DFT results

1. Y2Cu2Ge3 (Cmcm, #63): r²SCAN resistivity at 300 K of a square wire 8 nm wide in r2SCAN, with any correction for spin-orbit coupling 47.9 μΩ cm, Drude lifetime of the electrons at 300 K in r2SCAN, with any correction for spin-orbit coupling 15.6 fs, phonon-limited resistivity at 77 K by Ziman's formula in r2SCAN, with any correction for spin-orbit coupling 5.89 μΩ cm, plasma energy in r2SCAN, with any correction for spin-orbit coupling 2.95 eV, rise of the phonon-limited resistivity with temperature at 300 K in r2SCAN, with any correction for spin-orbit coupling 0.360 % per K, ratio of the highest to the lowest resistivity by direction 3.09
2. CuTaS2 (R3m, #160): r²SCAN volume 16 Å³/atom
3. YSbO4(11-1) surface (P2/c, #13): r²SCAN surface energy 1.0 J/m2
4. CuAg2Ge2Si3P6 (I-42m, #121): r²SCAN shear modulus 45 GPa, Young's modulus 114 GPa
5. NiH2 (Fm-3m, #225): r²SCAN density 6.18 g/cm³, cohesive energy 3.05 eV/atom, states at Fermi level 0.043 per eV per atom
6. AcRhC2 (P41, #76): r²SCAN density 9.09 g/cm³, energy above competing phases -18 meV/atom, cohesive energy 6.44 eV/atom
7. SbSe (Cmce): r2SCAN+rVV10 formation energy -0.2 eV/atom
8. CaCu2Sn2Te4 (I-4m2): r2SCAN+rVV10 volume 28 Å³/atom
9. MgP2N4 (I-42d, #122): HSE06 calculated band gap 4.6 eV
10. YBi2Se4(0001) surface (R-3m, #166): r2SCAN+D4 surface energy 0.1 J/m2
11. TaW2B(021) surface (Cmcm, #63): r²SCAN surface energy 3.3 J/m2
12. Rb4La2BiSbF16(001) surface (P1, #1): PBEsol surface energy 0.4 J/m2
13. MgMn(CO3)2 (R-3): r2SCAN+U formation energy -2.1 eV/atom
14. Ba4Al6WO16(100) surface (I-4m2, #119): r²SCAN (remark: perhaps lowered by a distortion) surface energy 1.2 J/m2
15. Rb2CdGeTe4 (I-42m): r2SCAN+rVV10 volume 35 Å³/atom
16. ScGaTeO6 (P42nm): HSE06 calculated least direct gap 3.82 eV, calculated band gap with spin-orbit coupling 3.82 eV
17. MnAl2Sb2Te (P3m1), wavelength: 248: HSE06 with independent particles, at long wavelengths long-wave refractive index by independent particles on HSE06's bands 2.87, long-wave birefringence by independent particles on HSE06's bands 0.012
18. WAs6O12 (R-3, #148): r²SCAN formation energy -1.4 eV/atom
19. KGaSnSi4P2 (P3m1, #156), temperature: 300: Boltzmann equation in PET-MAD, on a structure that the potential relaxed and DFT didn't share of the lattice thermal conductivity that is tunnelling between modes at 300 K by the Boltzmann equation in a learned potential 0.58 %, share of the heat-carrying phonons' scattering that is by four-phonon collisions at 300 K by the Boltzmann equation in a learned potential 9.7 %, free path beyond which half of the heat is carried at 300 K by the Boltzmann equation in a learned potential 38.8 nm, lattice thermal conductivity along a at 300 K by the Boltzmann equation in a learned potential 17.11 W/(m K), lattice thermal conductivity along b at 300 K by the Boltzmann equation in a learned potential 17.11 W/(m K), lattice thermal conductivity along c at 300 K by the Boltzmann equation in a learned potential 2.22 W/(m K)
20. Na3Au5S4(001) surface (Ccc2, #37): r²SCAN surface energy 0.4 J/m2
21. InGe2Te4 (R-3m): rVV10 density 6.02 g/cm³, energy above competing phases 31 meV/atom, states at Fermi level 0.49 per eV per atom
22. Cs2CdSiO4 (Pca21, #29), temperature: 300: Boltzmann equation in r2SCAN+rVV10 mean width of the phonons, as a share of their frequency, in r2SCAN with dispersion forces at 300 K 36.3 %
23. Cd4Se3S (P-43m, #215): PBE0 band gap by PBE0 2.19 eV
24. LuNi2CuZn2 (Cmmm, #65): PBEsol phonon-limited resistivity at 300 K along the best direction, with spin-orbit coupling 7.43 μΩ cm, ratio of the highest to the lowest resistivity by direction, with spin-orbit coupling 1.70, phonon-limited resistivity at 77 K by Ziman's formula, with spin-orbit coupling 1.72 μΩ cm, rise of the phonon-limited resistivity with temperature at 300 K, with spin-orbit coupling 0.357 % per K, Drude lifetime of the electrons at 300 K, with spin-orbit coupling 16.9 fs, plasma energy in PBEsol, with spin-orbit coupling 5.37 eV
25. Zr2(BO4)(PO4) (I-4m2, #119): HSE06 calculated band gap 5.2 eV
26. Ga5Al3O12 (P1, #1), temperature: 300: r²SCAN lattice thermal conductivity along c at 300 K by the Boltzmann equation in r2SCAN 16.37 W/(m K)
27. ZnBeTe2 (Pna21, #33): r2SCAN+rVV10 shear modulus 33 GPa, Young's modulus 82 GPa
28. Lu2PtC (Cmcm, #63): r2SCAN+rVV10 shear modulus 50 GPa, Young's modulus 133 GPa
29. Ag2CdSiTe4 (I-42m, #121), temperature: 600, bands: hse06, carriers: electrons, doping: 19: perturbation theory (r2SCAN) electronic permittivity, as AMSET was given it 9.4
30. Ge4Se3 (P-31m): HSE06 volume 28 Å³/atom
31. (C2H6)(CH4)(HCl)2(PCl2F) (P1, #1): the Bethe-Salpeter equation (on r2SCAN's bands) binding energy of the lowest singlet exciton by the Bethe-Salpeter equation 2.784 eV, height of the lowest singlet exciton above the lowest triplet 1418.9 meV, best-polarised oscillator strength of the first bright exciton 1.4 per nm³, total oscillator strength of the first bright exciton 0.45 per nm³, separation of the lowest singlet from the first that isn't dark 0.000 meV, height of the first bright exciton above the lowest singlet 0.000 meV
32. SnP2O7 (P63/m, #176): a calculation of effective masses (r2SCAN on HSE06's structure, without spin-orbit coupling) density-of-states mass of the electrons 0.61 mₑ, density-of-states mass of the holes 7.63 mₑ, mean hole mass 3.69 mₑ, electrons' least distance to the next band, among the states near their edge 0.66 eV, electron mass in the lightest direction 0.51 mₑ, electron mass in the heaviest direction 0.68 mₑ